Computed values

We ran PBEsol ΔSCF on r2SCAN+rVV10 geometries on a surface Al atom (bonded to 3 N, and to N of the adsorbate; 0.1 Å below the adsorbate-free surface's top heavy atom) beside reacted SiMe3(NMe2) (split into C4H12NSi (on Al and N) and CH3 (on Al)) on clean AlN(10-10) surface (adsorbed at an areal density of 1.08/nm²) (remark: its lab check passed, but had no case like this; other products may be lower) and found that its Al 2p3/2 CLS relative to the substrate component is 0.08 eV. We ran r²SCAN on a Si dangling bond (backed by two Si and one O) with added H near the interface of La-doped HfO2/SiO2 on Si(001) (bottom interface Si(001)/SiO2, no. 4, 0.4 Å on the Si side) (remark: one site in one model; shallow levels aren't counted; a lower structure may be missing) and found that its stable defect charge state q from VBM to CBM of Si is 0.00 e. When HfCl4 adsorbed on a full inhibitor layer of (dimethylamino)trimethylsilane (bound by SiMe3(NMe2) + H* → SiC3H9* + C2H7N; 2.7 per nm²), less one molecule per cell, on a-Al2O3 (7.2 OH/nm²) (in-plane cell area 1.11 nm²) is calculated with r2SCAN+rVV10 (remark: one patch of a glass that a learned potential made; the slab has a lower form), the shortest chlorine–hydrogen distance, from the molecule to the surface is 2.12 Å, the shortest hafnium–oxygen distance, from the molecule to the surface is 2.18 Å, the h(Hf) of the precursor above the uppermost heavy atom of the unperturbed layer is -1.3 Å and the sum of the Bader net atomic charges over the adsorbed molecule is -0.06 e. When the reaction Mo(OH)F4* + H* → MoF4* + H2O* on Mo(110) is calculated with harmonic transition-state theory on rev-vdW-DF2 (remark: this method missed its lab check on barriers; a lower path, on which other bonds change too, may exist; a lower minimum than the products' lies just after the saddle), the log10 of the backward rate constant in site⁻¹ s⁻¹ at 300 °C and unit coverages is 4.8. When the O(i) defect in TaN (space group P-6m2) (at 1 bar O2, assuming no compound formation) is calculated with r2SCAN+rVV10 on rescaled r2SCAN geometries (remark: not checked against measurements), the common logarithm of the equilibrium O-to-host atom ratio in solid solution at 100 °C is -6.7, the common logarithm of the equilibrium O-to-host atom ratio in solid solution at 400 °C is -6.1 and the common logarithm of the equilibrium O-to-host atom ratio in solid solution at 800 °C is -5.8. We ran LAK on r2SCAN geometries on an In atom (bonded to 5 O; 3.99 Å from the defect) at an O vacancy (charge 0; the missing O was bonded to 3 In; nearest metals In at 1.7 Å, In at 2.0 Å, In at 2.6 Å, Zn at 3.3 Å and In at 3.6 Å) in amorphous In-Ga-Zn oxide (In:Ga:Zn = 3:1:1) (remark: such values missed their lab check, which had only other elements; a learned potential made the glass) and found that its ¹¹⁵In quadrupole coupling C_Q (eQV_zz/h) is 212 MHz. We ran HSE on migration of the O(N)–V(N) pair in GaN (path: the lowest for long-range travel within one plane, charge +2) (remark: the pair may not be bound; a rival form or path lies close; not checked against measurements) and found that its activation volume for migration (positive when the barrier increases with pressure) is 6.8 Å³, its slope of migration energy vs. tensile biaxial strain in the (001) plane is -96 meV/%, its smallest signed change in migration barrier per unit tensile strain over all orientations, uniaxial stress along [100] is -35 meV/% and its maximum strain derivative of the migration barrier over orientations, uniaxial stress along [100] (tensile strain positive) is -31 meV/%. We ran r2SCAN+rVV10 on the etch step F2(g) → F (on a further Si) + F (on its neighbour Ge and a further Si), with the surface's Ge-Si parted (the first reaction of F2 near the Si-Ge dimer bond of (*Ge)2(*GeF)SiF; Ge in place of three of the site's Si neighbours) on Si(100)(2×1)-F, one F atop each dimer atom (1.18 nm² slab cell) and found that its F···F separation in the transition state, a bond that is broken is 1.43 Å and its ω_imag at the TS, lower bound on its absolute value is 133 1/cm. When bis(1-dimethylamino-2-propoxo)nickel adsorbed on α-cristobalite SiO2(101) with 4.9 single silanols per nm² (non-dissociative adsorption, θ = 0.61 nm⁻²) is calculated with rev-vdW-DF2//r2SCAN+rVV10 (remark: the same calculation in r2SCAN+rVV10 missed its lab check), the adsorption energy E_ads (negative = exothermic) is -1.66 eV. When Ag segregated to the Σ7 (21-30)[0001] symmetric tilt GB in hexagonal close-packed Ru (occupying Ru lattice sites, 1.64 solutes per nm²) is calculated with PBEsol + Landauer transport (remark: the same calculation in r2SCAN missed its lab check on pure metals' clean boundaries; may not be converged), the segregation-induced change in GB specific resistance is 0.156 fΩ m², the specific resistance (resistance × area) is 0.735 fΩ m², the mean reflection coefficient for electrons is 51.8 % and the G/A (Landauer) is 0.7040 ×10¹⁵ S/m². When Al-doped rutile TiO2 with 2 Al replacing Ti and 1 O vacancy per 16 formula units (most energetically favorable configuration examined, (110) film with +2% biaxial misfit strain, symmetry Cm, ideal rutile parent-cell axes a ≤ b, constant-strain monodomain response at 0 K) is calculated with GGA-PBEsol (remark: the same calculation in r2SCAN+rVV10 missed its lab check; the rutile cell can't hold a distortion that may lower it; for one orientation of the dopants; the cell is polar, so this may be a frozen ferroelectric's response; undoped rutile TiO2 comes out much too soft), the ⟨εs⟩ is 225, the out-of-plane static dielectric constant is 51.7, the static dielectric tensor component εaa is 265, the b-axis static dielectric constant is 265 and the static permittivity εc is 144. We ran HSE06-D3(BJ)//r2SCAN+rVV10 on the reaction O-H* + HfCl4 → O-HfCl3* + HCl at a full inhibitor layer of CF3COOH (bound by CF3COOH + OH* → C2O2F3* + H2O; 4.2 per nm²), less one molecule per cell, on a-HfO2 (6.7 OH/nm²) (in-plane cell area 1.19 nm²) (remark: not checked against measurements; from a constrained structure, not a true saddle; one patch of a glass that a learned potential made; the products lie above the transition state) and found that its ETS relative to the separated reactants is -0.01 eV and its TS energy on the inhibited surface relative to that on the uninhibited surface, each at its best site is 1.76 eV. We ran RPBE on P replacing Si at the (011) twin boundary in C54-phase TiSi2 (1.13 nm² of boundary area per solute atom, cell axes in order of increasing length a, b, c) (remark: not checked against measurements; the fracture surfaces are metastable) and found that its change in ideal work of separation per segregant atom, Rice-Wang thermodynamic model, segregant at its most favourable site on either fracture surface (negative if embrittling) is -0.48 eV. When interstitial H near the a-Al2O3/a-In3GaZn2O8 interface (amorphous Al2O3 layer, 0.2 Å away from interface 2, bonded to 1 oxygen when the charge is +1 and to 1 gallium when it is -1) is calculated with HSE (remark: one site in one model; the H stays a proton, with its electrons on the stack's own atoms; its depth differs with its charge; this method missed its lab check), the effective U for charge state 0 is -2.44 eV. When a-Ga2O3:O_i (site that forms a peroxide in charge state 0, with O–Ga bond lengths of 1.95 and 2.01 Å for one O and 2.02 and 2.13 Å for the other, EF at the CBM, referenced to ½O2) is calculated with r²SCAN (remark: a learned potential made the glass; not checked against measurements, and a related check on crystals missed; one site in one model), the defect formation energy, q = 0 is 1.00 eV and the defect formation energy, q = -2 is -1.49 eV. We ran ωB97M(2)//PBE0-D3(BJ) on the gas-phase reaction AsH2(OtBu) → AsH2 + OtBu (remark: not checked against measurements) and found that its enthalpy of bond dissociation at 298 K is 281.9 kJ mol⁻¹.